Computed values

| formula | space group | case | functional | remark | result |
|---|---|---|---|---|---|
| ZrTi₃Si₃Ge | Pm, No. 6 | - | PET-OMat-S (machine-learned potential) | - | Hill-averaged shear modulus GH 78.42 GPa; VRH-averaged elastic modulus E 197.7 GPa; Poisson's ratio (Voigt–Reuss–Hill average) 0.261; polycrystalline longitudinal sound velocity 6.907 km s⁻¹; polycrystalline shear wave velocity 3.930 km s⁻¹; θD^el 516.0 K |
| ordered Sn₀.₁Si₀.₄Ge₀.₅ | I4̄m2, No. 119 | - | DFT (PBE) | - | Hill-averaged shear modulus GH 48.67 GPa; VRH-averaged elastic modulus E 117.4 GPa; stiffness matrix element C11 138.9 GPa; stiffness matrix element C12 18.79 GPa; stiffness matrix element C13 42.05 GPa |
| Ga₂BAs₃ | P3m1, No. 156 | - | DFT (PBE) | - | Hill-averaged shear modulus GH 48.90 GPa; VRH-averaged elastic modulus E 120.0 GPa; stiffness matrix element C11 135.1 GPa; stiffness matrix element C12 40.96 GPa; stiffness matrix element C13 33.36 GPa; stiffness matrix element C33 175.4 GPa |
| ordered LaSe₀.₇₅S₀.₂₅ | Pm3̄m, No. 221 | - | r2SCAN meta-GGA | - | Hill-averaged shear modulus GH 36.47 GPa; VRH-averaged elastic modulus E 94.25 GPa; stiffness matrix element C11 185.8 GPa; stiffness matrix element C12 20.49 GPa; stiffness matrix element C44 19.55 GPa |
| CsCl-type MgRh | Pm-3m | - | MACE-MPA-0 (machine-learned potential) | - | Hill-averaged shear modulus GH 57.23 GPa; VRH-averaged elastic modulus E 145.7 GPa; stiffness matrix element C11 162.8 GPa; stiffness matrix element C12 78.62 GPa; stiffness matrix element C44 70.28 GPa |
| matlockite PbFCl | - | - | DFT-LDA | - | Hill-averaged shear modulus GH 23.88 GPa; VRH-averaged elastic modulus E 64.12 GPa; stiffness matrix element C11 99.32 GPa; stiffness matrix element C12 54.39 GPa; stiffness matrix element C13 54.49 GPa |
| K₂AgGaF₆ | Fm3̄m, No. 225 | with the lattice vectors of K₂AgInF₆ | PET-OMat-S+D3(BJ) (machine-learned potential) | - | Hill-averaged shear modulus GH 5.34 GPa; VRH-averaged elastic modulus E 15.01 GPa; stiffness matrix element C11 36.72 GPa; stiffness matrix element C12 20.88 GPa; stiffness matrix element C44 4.09 GPa; Poisson's ratio (Voigt–Reuss–Hill average) 0.404 |
| Fe₂CoPt₂Ru₃ | Pmm2, No. 25 | - | PET-OMat-S (machine-learned potential) | - | Hill-averaged shear modulus GH 127.3 GPa; VRH-averaged elastic modulus E 297.2 GPa |
| CdZn₅S₅Se | P3m1, No. 156 | - | Stillinger-Weber (force field) | - | Hill-averaged shear modulus GH 31.74 GPa; VRH-averaged elastic modulus E 84.22 GPa; stiffness matrix element C11 124.7 GPa; stiffness matrix element C12 57.74 GPa; stiffness matrix element C13 57.60 GPa; stiffness matrix element C33 134.7 GPa |
| Cd₃SSeTe | P3m1, No. 156 | - | DFT (PBEsol) | - | Hill-averaged shear modulus GH 14.80 GPa; VRH-averaged elastic modulus E 40.37 GPa; stiffness matrix element C11 69.96 GPa; stiffness matrix element C12 41.83 GPa; stiffness matrix element C13 35.10 GPa; stiffness matrix element C33 80.62 GPa |
| ordered In₀.₂Ga₀.₈As | I4̄m2, No. 119 | - | DFT (PBEsol) | - | Hill-averaged shear modulus GH 38.47 GPa; VRH-averaged elastic modulus E 96.65 GPa; stiffness matrix element C11 124.3 GPa; stiffness matrix element C12 24.75 GPa; stiffness matrix element C13 48.46 GPa; stiffness matrix element C33 102.7 GPa |
| rock-salt InN | Fm-3m | - | DFT (PBE) | - | Hill-averaged shear modulus GH 92.88 GPa; VRH-averaged elastic modulus E 232.1 GPa; stiffness matrix element C11 245.2 GPa; stiffness matrix element C12 109.2 GPa; stiffness matrix element C44 114.4 GPa |
| In₃SbS₂Se₄ | Cm, No. 8 | - | PET-MAD-S 1.6+D3(BJ) (machine-learned potential) | - | Hill-averaged shear modulus GH 11.37 GPa; VRH-averaged elastic modulus E 30.41 GPa; Poisson's ratio (Voigt–Reuss–Hill average) 0.337 |
| ZrTiN2Cl2 | Pmm2 | - | PBE+D3(BJ) | - | Hill-averaged shear modulus GH 32.54 GPa; VRH-averaged elastic modulus E 78.38 GPa; Poisson's ratio (Voigt–Reuss–Hill average) 0.204 |
| CrPbSTe | R3m, No. 160 | - | MACE-MPA-0 (machine-learned potential) | not the ground state; doubtful: it relaxed to a cell whose proportions differ from the given one's by over 8% | Hill-averaged shear modulus GH 8.80 GPa; VRH-averaged elastic modulus E 24.69 GPa; stiffness matrix element C11 67.44 GPa; stiffness matrix element C12 25.81 GPa; stiffness matrix element C13 35.56 GPa; stiffness matrix element C33 51.74 GPa |
| NbWAl₁₀ | R3̄, No. 148 | - | PET-OMAD-S (machine-learned potential) | - | Hill-averaged shear modulus GH 88.67 GPa; VRH-averaged elastic modulus E 212.7 GPa; stiffness matrix element C11 210.5 GPa; stiffness matrix element C12 49.99 GPa; stiffness matrix element C13 73.65 GPa; stiffness matrix element C33 256.0 GPa |